LaFe4Sb12 (Im-3) / DFT (r2SCAN) / bulk modulus 73 GPa; vs experiment: bulk modulus 89 GPa (skutterudite, 298 K, 99% dense)
AgIn$_{7}$Ga$_{8}$Al$_{16}$O$_{48}$ (P2) / hybrid DFT (HSE06) / density 4.77 g/cm³